LiTl [Pm-3m] / DFT (r2SCAN) / interband ε2 (0.5 eV) 32 / interband ε2 (0.75 eV) 46 / interband ε2 (1 eV) 46 / interband ε2 (1.25 eV) 16 / interband ε2 (1.5 eV) 7.9 / interband ε2 (2 eV) 3.0